Computed values

ZnO in its bulk form (space group P63mc), etch reaction ZnO(s) + 2 HCl(g) + 2 CH3CN(g) → ZnCl2(CH3CN)2(g) + H2O(g) / rev-vdW-DF2//r²SCAN+rVV10 (remark: only r2SCAN+rVV10 has a lab check's verdict) / ΔE_rxn per atom removed (overall reaction) -1.10 eV
hafnium silicide Hf₂Si (space group I4/mcm, tetragonal), off-center Cl on the Hf site / r²SCAN / relaxation volume V_rel calculated with a supercell of 192 lattice sites 4.6 Å³ / shortest defect–Hf distance 2.45 Å / displacement of the Cl defect atom from its site center 1.03 Å
an O vacancy holding one H in amorphous Ga-Zn oxide (Ga:Zn = 2:1) / HSE (remark: a learned potential made the glass; not checked against measurements; the RPA puts such levels lower in energy; some of its traps are shallow in r2SCAN, and may ionise in a larger cell) / std. dev. of the charge-state transition level ε(+1/-1) over sites 0.27 eV / std. dev. of ε(+1/-1) across sites, each charge state taken after any hop to lower energy 0.25 eV
gas-phase ion-pair formation e⁻ + Hmmp → CH3OCH2C(CH3)OH⁺ + CH3⁻ + e⁻, parent molecule: 1-methoxy-2-methyl-2-propanol / PBE0-D3(BJ)//ωB97X-D3(BJ) (remark: not checked against measurements) / thermochemical threshold at 0 K 9.46 eV
ligand-exchange equilibrium [MoO₂(OH)₂(H₂O)] + H₂O₂ ⇌ [MoO₂(O₂)(H₂O)₂] + H₂O in water, ligand, in any protonation state: peroxide / LC-ωPBE-D3(BJ)/SMD//B3LYP-D4 with no outer waters (remark: not checked against measurements, and ωB97M-V/SMD's mean absolute error on binding constants is 8.1 log units) / decimal logarithm of the equilibrium constant K at 25 °C 0.0
Ru(0001)/a-Al₂O₃/Ru(0001), O atom (bonded to 1 Al at 1.75 Å and 3 Ru at 2.07 to 2.23 Å; 1.5 Å outside the electrode's outer plane) in a stack / r²SCAN (remark: one small model of the interface; the stack has a lower, rebuilt form) / oxygen net charge from Bader partitioning of the ground-state density -1.32 e
reaction EtCpH* → (EtCp)* + H* on Co/Si-terminated CoSi2(110), EtCpH: 1-ethylcyclopentadiene / r²SCAN+rVV10//rev-vdW-DF2 (remark: not checked against measurements) / reaction energy with each species adsorbed separately 0.23 eV
hydrogen-free silicon oxycarbide glass with 9 atomic percent carbon (simulated as Si₄₂C₁₀O₆₄), reaction Si-C + H2 → Si-H + H-C of one molecule with one Si-C bond, for a representative 1.89 Å bond between the Si under attack (bound to 2 O, 2 C) and the leaving-group C (bound to 4 Si, at 84°, 103° and 112° to the bond) / r²SCAN+rVV10 (remark: this method missed its lab check on reaction energies; the glass is a bond-switching model) / Gibbs free energy of reaction at 25 °C with each gas at 1 bar 1.25 eV / Gibbs free energy of reaction at 400 °C with each gas at 1 bar 1.76 eV / Gibbs free energy of reaction at 900 °C with each gas at 1 bar 2.46 eV
cyclo[C(CH(CH₃)₂)CHCHC(CH₃)(O)CHCH](ads) → cyclo[C(C(CH₃)₂)CHCHC(CH₃)(O)CHCH](ads) + H(ads) on Ru(101̄1) / r²SCAN+rVV10//rev-vdW-DF2 (remark: not checked against measurements) / reaction energy with each species adsorbed separately -0.60 eV
Si(111), with one H on each top Si atom, then modified (added H: 5.2 per nm²), recoil ejection of SiH3 from the surface, individual trajectory after a 3.931 eV surface-normal kick toward the vacuum on SiH₃ as a whole, linked to the slab by 1 Si–Si bond, its Si located 0.55 Å below the uppermost atom, 1.15 nm² cell at 0 K / r²SCAN molecular dynamics / SiH₃ height at 10.56 fs relative to its initial position 0.50 Å / SiH₃ height at 23.3 fs relative to its initial position 1.02 Å / SiH₃ height at 38.7 fs relative to its initial position 1.52 Å / SiH₃ height at 58.5 fs relative to its initial position 2.00 Å / SiH₃ height at 87.1 fs relative to its initial position 2.50 Å
In-Ga-Zn oxide (amorphous, 1:2:1 metal atomic ratio), 99 O atoms, quenched sample no. 3, free of defects / HSE06 on r²SCAN geometries (remark: such values missed their lab check; a learned potential made the glass) / mean absolute C_Q(¹⁷O) (all sites) 4.17 MHz / average absolute ¹⁷O NQCC (C_Q) across the 61 sites bonded to 3 metal cations 5.07 MHz / average absolute ¹⁷O NQCC (C_Q) across the 38 sites bonded to 4 metal cations 2.73 MHz
the reaction CCCCC* → CCCC* + C* on Si-terminated C54-TiSi2(111) / rev-vdW-DF2 (remark: not checked against measurements; the surface itself rearranges) / reaction energy with each species adsorbed separately 0.43 eV
HfO₂:Sc (Pca2₁, 6.25% cation-site substitution, 1.56% of O sites vacant for charge balance), Hf₃₀Sc₂O₆₃ SQS (one configuration), (001) film, in-plane strain 0% biaxial, single domain, long axis labelled 1, polarization axis labelled 3 with its sense taken from the fluorite parent / DFT-LDA (remark: not checked against measurements) / second-order elastic constant C44 89 GPa / second-order elastic constant C55 94 GPa / second-order elastic constant C66 131 GPa
wurtzite GaN with Sc on 25% of the cation sites, with the dopants confined to every second basal plane, stress-free, Ga36Sc12N48 cell / r²SCAN+rVV10 (remark: the same calculation in HSE06 missed its lab check) / calculated bandgap energy (counting any defect levels) 2.68 eV
second intermediate in the aqueous cleavage of the Si-Si bond of Si(SiH3)2(OH)-SiH3 (a cluster model of silicon) by two HF, 3 further explicit waters, etchant at 1 mol/L, its parts already together, associative path; at this point: with the bond broken and a new group on the center / B3LYP-D4/C-PCM / internuclear distance of the scissile Si–Si bond to the leaving group 4.304 Å / new Si–F bond length 1.642 Å / angle between the newly formed bond and the leaving-group bond 109 deg
BBB adsorbed on the Si-terminated NbSi₂(101̄2) surface / optB88-vdW//rev-vdW-DF2 (remark: the same calculation in rev-vdW-DF2 missed its lab check; the surface itself rearranges) / ΔE_form (ref. BH₃(g) and H₂(g)) -2.21 eV